Simulation summary

Crystal; Case; Functional; Remark; Result
non-crystalline Ga2O3; "Ga atom (bonded to 5 O; 2.85 Å from the defect) at interstitial H (charge -1; as a hydroxyl; nearest metals Ga at 2.4 Å, Ga at 2.4 Å, Ga at 2.6 Å, Ga at 2.6 Å and Ga at 2.6 Å)"; r2SCAN meta-GGA; "such values missed their lab check; a learned potential made the glass; metals trap two of the electrons; includes a lasting rearrangement of the glass; the sign means little, as η is near 1"; "gallium-71 quadrupolar coupling C_Q 8.3 MHz; EFG asymmetry parameter η 0.90"
amorphous In-Ga oxide (In:Ga = 1:2); "Ga atom (bonded to 4 O; 2.22 Å from the defect) at interstitial H (charge -1; as H on metal; nearest metals Ga at 1.6 Å, Ga at 2.2 Å, Ga at 2.6 Å, In at 2.8 Å and Ga at 3.1 Å)"; HSE06 on r2SCAN geometries; "such values missed their lab check; a learned potential made the glass; usually not the lowest form at this charge"; gallium-71 quadrupolar coupling C_Q -30.0 MHz
amorphous Ga-Zn mixed oxide with a molar Ga-to-Zn ratio of 2:1; Ga atom (bonded to 4 O at 1.81 to 1.87 Å) (the 2nd highest in coupling of 3 such), no defects, quench #3; LAK on r2SCAN geometries; "such values missed their lab check; a learned potential made the glass"; gallium-71 quadrupolar coupling C_Q 14.4 MHz
amorphous In-Ga mixed oxide with a molar In-to-Ga ratio of 1:5; "Ga atom (bonded to 5 O; 3.26 Å from the defect) at interstitial H (charge -1; as H on metal; nearest metals Ga at 1.6 Å, In at 2.1 Å, Ga at 3.0 Å, Ga at 3.0 Å and Ga at 3.3 Å)"; LAK on r2SCAN geometries; "such values missed their lab check; a learned potential made the glass; usually not the lowest form at this charge"; gallium-71 quadrupolar coupling C_Q -10.4 MHz